When Ti2CuSb3 (110) (P-4m2, tetragonal) is calculated with r2SCAN+rVV10, the work function Φ is 4.7 eV.